Calculated properties

Calculations on orthorhombic manganous sulfide (Cmc2₁, No. 36) (-1.5% uniaxial strain parallel to [100]) with DFT (PBE) yield a lattice constant a of 3.842 Å, a lattice constant b of 6.672 Å, a lattice constant c of 6.426 Å, a density of 3.508 g/cm³, a mean distance to the nearest neighbour of 2.366 Å and a shortest distance from S to its first shell of neighbours of 2.366 Å. Experiment gives unstrained MnS (α, cubic, Fm-3m) a density of 4 g/cm³ (298 K).
With DFT (PBEsol), we obtain for rhombohedral tantalum vanadium carbide Ta₂VC₂ (R3̄m, No. 166) a lattice constant a of 3.066 Å, a lattice constant c of 21.50 Å, a density of 12.43 g/cm³ and a mean distance to the nearest neighbour of 2.128 Å. In experiments on Ta2VC2 (R-3m), a = 3.045, c = 21.81 Å (hexagonal cell, X-ray powder diffraction).